Simulation summary

When Pd2Ge in I4/mmm is calculated with PET-MAD-S 1.6 (machine-learned potential) (remark: doubtful: it relaxed to a cell whose proportions differ from the given one's by over 8%), the θ_D from the mean sound velocity is 233.3 K.